TlTm(SO4)2 [C2/m]
functional: DFT-r2SCAN
VB1–VB2 splitting: 0.01 eV

Fe-Ga compound Fe5Ga [C2/m]
functional: DFT-r2SCAN
K0: 163 GPa

Cs3Ca2SnCl9 (cesium calcium tin chloride) [P-3m1]
functional: r2SCAN+rVV10
effective mass of conduction electrons within the a–b plane: 0.72 m_0
electron effective mass me* along the c direction: 2.9 m_0

PtSiBi [R-3m]
functional: r2SCAN+rVV10
absorption cross section per particle volume (C_abs/V) for a small sphere immersed in water, 400 to 700 nm: 15 μm²/μm³
absorption cross section per particle volume (C_abs/V) for a small sphere immersed in water, 700 to 1350 nm: 5.4 μm²/μm³